Computed values

Compound & Symmetry & Case & Method & Remark & Result \\
\hline
monoclinic ZrO₂ & P2₁/c & O-site N paired with Zr-site Si (NO–SiZr), q = +3, 3-fold coordinated O site, host O–Zr bond lengths 2.05–2.16 Å & r2SCAN meta-GGA & such values missed their lab check & initial-state O 1s core-level binding energy shift relative to the pristine crystal for an atom 3.1 Å from the defect center (higher value of 2 inequivalent site types at that distance) 0.65 eV; initial-state O 1s core-level binding-energy shift relative to the perfect crystal (single atom 3.4 Å from the defect center, lower value of the 2 inequivalent sites at that distance) 0.47 eV; initial-state O 1s core-level binding energy shift relative to the pristine crystal for an atom 3.4 Å from the defect center (higher value of 2 inequivalent site types at that distance) 0.59 eV; ΔEB(O 1s) w.r.t. perfect bulk (initial-state approx., 1 atom, 3.5 Å from defect center) 0.90 eV; ΔEB(O 1s) w.r.t. perfect bulk (initial-state approx., 1 atom, 4.2 Å from defect center) 0.48 eV; ΔEB(O 1s) w.r.t. perfect bulk (initial-state approx., 1 atom, 5.4 Å from defect center) 0.76 eV \\
corundum (Al₂O₃) & - & O-site Te (TeO), q = 0 & r2SCAN meta-GGA & such values missed their lab check & initial-state O 1s core-level binding energy shift relative to the pristine crystal, averaged over 2 atoms at 2.8 Å from the defect center (lower value of 2 inequivalent site types at that distance) -0.48 eV; average initial-state O 1s core-level shift (CLS, binding-energy scale) from pristine bulk for 2 atoms in the shell 2.8 Å from the defect center, higher in value of the shell's 2 environments -0.15 eV; initial-state chemical shift of the oxygen 1s binding energy with respect to the defect-free host, averaged over 2 atoms 2.9 Å from the defect centre (3rd of 3 environments at that distance in descending order of value) -0.46 eV; initial-state chemical shift of the oxygen 1s binding energy with respect to the defect-free host, averaged over 2 atoms 2.9 Å from the defect centre (2nd of 3 environments at that distance in descending order of value) -0.04 eV; mean initial-state O 1s core-level shift (ΔBE) from the perfect lattice for 2 atoms in the shell 2.9 Å from the defect center, highest in value of the shell's 3 environments 0.14 eV; ΔEB(O 1s) w.r.t. perfect bulk (initial-state approx., 1 atom, 3.0 Å from defect center) 0.11 eV \\
monoclinic HfO₂ & P2₁/c & Hf-site Ir (IrHf), q = -3 & r2SCAN meta-GGA & such values missed their lab check & initial-state O 1s ΔBE referenced to the defect-free host (1 atom, distance to defect center 3.1 Å, algebraic maximum over 3 nonequivalent sites at that distance) -0.66 eV; initial-state O 1s core-level binding-energy shift relative to the perfect crystal (single atom 3.2 Å from the defect center, lower value of the 2 inequivalent sites at that distance) -1.35 eV; initial-state O 1s core-level binding energy shift relative to the pristine crystal for an atom 3.2 Å from the defect center (higher value of 2 inequivalent site types at that distance) -0.52 eV; ΔEB(O 1s) w.r.t. perfect bulk (initial-state approx., 1 atom, 3.5 Å from defect center) -0.54 eV; ΔEB(O 1s) w.r.t. perfect bulk (initial-state approx., 1 atom, 4.0 Å from defect center) -0.73 eV \\
alpha-quartz SiO₂ & - & O-site F (FO), q = -1 & r2SCAN meta-GGA & such values missed their lab check & ΔEB(O 1s) w.r.t. perfect bulk (initial-state approx., 1 atom, 2.2 Å from defect center) -1.56 eV; ΔEB(O 1s) w.r.t. perfect bulk (initial-state approx., 1 atom, 2.4 Å from defect center) -1.54 eV; ΔEB(O 1s) w.r.t. perfect bulk (initial-state approx., 1 atom, 2.6 Å from defect center) -1.02 eV; ΔEB(O 1s) w.r.t. perfect bulk (initial-state approx., 1 atom, 2.9 Å from defect center) -1.86 eV; initial-state O 1s core-level binding-energy shift relative to the perfect crystal (single atom 3.1 Å from the defect center, lower value of the 2 inequivalent sites at that distance) -1.00 eV; average initial-state O 1s core-level shift (CLS, binding-energy scale) from pristine bulk for 2 atoms in the shell 3.1 Å from the defect center, higher in value of the shell's 2 environments -0.81 eV \\